First-principles data

HSE06 predicts that the CdPb3S4 (100) surface (Imm2, no. 44) (6.1 Å film) has a specific surface energy of 0.5 J/m².
HSE06 predicts that the (100) surface of YCo2Ge2 (I4/mmm) (5.8 Å film) (remark: doubtful: it includes the strain energy of another functional's geometry) has a specific surface energy of 2.1 J/m².
HSE06 predicts that an antimony-for-bismuth substitution in Bi2NiO8Pt (P2/m, no. 10) (1 in 4) (remark: doubtful: it includes the strain energy of another functional's geometry) has a substitutional energy of -2.5 eV.
HISS gives rocksalt lutetium monosulfide (Fm-3m, no. 225) a DOS within ~0.4 eV of E_F of 0.352 states/eV per atom.
HISS+SOC predicts that the (110) surface of HfPtNiIn (F-43m) (6.8 Å film) has a theoretical E_gap of 0.0 eV.
r2SCAN predicts that a neutral yttrium vacancy in PtRhSi2Y (P4/nmm, no. 129) (40-atom cell) has a DOS within ~0.4 eV of E_F of 0.314 states/eV per atom.
r2SCAN gives the CsF6LaRb2 (010) surface (C2/m, no. 12) (10.5 Å film) a theoretical E_gap of 5.8 eV.
r2SCAN+SOC predicts that a gallium-for-silicon substitution (site 2 of 4) in NiPd3Si4 (Pm, no. 6) (1 in 16) (remark: doubtful: it includes the strain energy of another functional's geometry) has a substitutional energy of -0.3 eV.
MACE-MPA-0 (machine-learned potential) predicts that a neutral S vacancy (next to 2 Sn and 1 Th) in Rb2ThSnS4 (P2/m) (32-atom cell, from the pure elements) has a defect formation energy of 3.2 eV.
HSE06 predicts that a nickel-for-germanium substitution in chalcopyrite zinc germanium arsenide (I-42d, no. 122) (1 in 8) (remark: doubtful: it includes the strain energy of another functional's geometry) has a substitutional energy of 1.7 eV.
HSE06 gives Cd substituting for Sc in Y2ScAg (P4/mmm) (1 in 8) a DOS within ~0.4 eV of E_F of 0.996 states/eV per atom.
WC predicts that the Mo5Nb6Ru (001) surface (Immm, no. 71) (20.3 Å film) has a theoretical E_gap of 0.0 eV.
PBEsol gives NaPd3Si2 (Imm2) a DOS within ~0.4 eV of E_F of 0.245 states/eV per atom.
WC gives a neutral Ni-on-Al antisite (site 1 of 5) in NiAg4Al5 (Pm) (40-atom cell, from the pure elements) (remark: doubtful: it includes the strain energy of another functional's geometry) a defect formation energy of -0.4 eV.
r2SCAN+D4 gives a neutral bromine vacancy in Br6Cu2Te (R-3, no. 148) (36-atom cell) a total spin moment per cell of 1 μB and a max. atomic spin moment m_s of 0.339 μB.
r2SCAN+SOC predicts that the C3NNb2Ti2 (11-20) surface (R-3m, no. 166) (6.2 Å film) has a DOS within ~0.2 eV of E_F of 0.456 states/eV per atom.
r2SCAN gives a (101)-oriented slab of Mn2TaTi3 (about 11 Å thick (on the ordered crystal's own axes), with Cu for the outermost Mn) a work function φ of 3.9 eV.
HSE06 predicts that the AgInLaSr (110) surface (F-43m, no. 216) (8.2 Å film) (remark: doubtful) has a DOS within ~0.2 eV of E_F of 0.619 states/eV per atom.
PBEsol gives a hafnium-for-scandium substitution (site 1 of 2) in C4CuSc8 (P-1, no. 2) (1 in 16) (remark: doubtful: it relaxed to a cell whose proportions differ from the given one's by over 8%) a substitutional energy of -0.2 eV.
optB88-vdW gives TaSn2SSe5 (P3m1) a DOS within ~0.4 eV of E_F of 0.248 states/eV per atom.
optB88-vdW predicts that a neutral native tin interstitial in Ba2Mg4SbSn3 (P-4m2, no. 115) (40-atom cell, from the pure elements) (remark: doubtful: it includes the strain energy of another functional's geometry) has a defect formation energy of 2.3 eV.
optB88-vdW predicts that AlHfInZr (P4mm, no. 99) has a DOS within ~0.4 eV of E_F of 0.679 states/eV per atom.
PET-OMat-S (machine-learned potential) predicts that La4Co3PdGe4N4 (I-42m) has a bulk modulus B_0 of 124 GPa.
r2SCAN+D3(BJ)-ATM gives a neutral antimony antisite on the gallium site in Al3As2GaSb2 (P-4m2, no. 115) (32-atom cell) a theoretical width of the largest electronic gap close to E_F of 0.414 eV and a theoretical gap between the highest occupied and lowest unoccupied levels of 0.000 eV.
PBEsol gives MgPb4S2Se3 (R3m, no. 160) a bulk modulus B_0 of 58 GPa.
PBEsol predicts that the (110) surface of Pt3AuZn2 (P4/mmm) (8.0 Å film) has a DOS within ~0.2 eV of E_F of 0.402 states/eV per atom.
In the lab, undoped ZnTa2O6 (Pbcn) shows a band gap of 4.36 eV. RS-DDH gives a nickel-for-zinc substitution in zinc tantalate (P42/mnm, no. 136) (1 in 4) a theoretical width of the largest electronic gap close to E_F of 4.773 eV, a theoretical gap between the highest occupied and lowest unoccupied levels of 4.773 eV, a total spin moment per cell of 2 μB and a max. atomic spin moment m_s of 1.752 μB.
r2SCAN predicts that a neutral niobium vacancy in NbW3 (P42/mmc, no. 131) (32-atom cell) has a DOS within ~0.4 eV of E_F of 0.625 states/eV per atom.
PBEsol predicts that a tellurium-for-phosphorus substitution (next to 3 Cu and 6 Mn) in Cu9La2Mn3P7 (P-6, no. 174) (1 in 14) (remark: not the ground state) has a substitutional energy of 1.5 eV.
r2SCAN+rVV10 predicts that BrCl3Mo (C2/m, no. 12) has a bulk modulus B_0 of 21 GPa.
HSE06 gives the ordered Ta0.5Nb0.5Ge2 (010) surface (C2/m, no. 12) (10.1 Å film) (remark: doubtful: it includes the strain energy of another functional's geometry) a specific surface energy of 2.1 J/m².
MACE-MPA-0 (machine-learned potential) predicts that the B4Ir4La (001) surface (P42/n, no. 86) (4.0 Å film) has a specific surface energy of 1.8 J/m².